First-principles data

We ran DFT (PBE) on AcRu₂(0001) surface (space group P6₃/mmc, hexagonal) and found that its workfunction is 2.35 eV.

When LuU₂Zr₂C₅ (space group R3̄m, rhombohedral) is calculated with DFT (r2SCAN), the magnetization M is 0.00 Bohr magnetons per atom.

We ran r2SCAN+rVV10 on Ti₂RuPd (space group Fm3̄m, cubic) and found that its ΔHf is -0.59 eV per atom.

We ran DFT (r2SCAN) on SnWO₄ (space group P2₁3, cubic) and found that its self-trapping energy EST of a hole is 0.94 eV and its self-trapped hole level depth is 2.54 eV.

When GeO₂ (dopant: Al, doping density: 10^19.8/cm³, growth: 950 °C at anion share 1) is calculated with r2SCAN, the Fermi level EF at T = 300 K is 0.0182 eV, the log10 of the compensating charge concentration in cm⁻³ is 13.1, the log10 concentration at the solubility limit (at./cm³) is 20.38 and the supersaturation of the dopant is -0.357 eV.

We ran hybrid DFT (HSE06) on TlHF₂ (space group I4/mcm, tetragonal) and found that its calculated band-gap energy is 4.46 eV.

We ran DFT (r2SCAN) on LuCuGa₃ (space group Cccm, orthorhombic) and found that its volume is 17.1 Å³ per atom.

When the (0001) surface of Rb3Ba5Au10Sn2 (space group R-3m) is calculated with DFT (PBE), the specific surface energy is 0.06 J m⁻².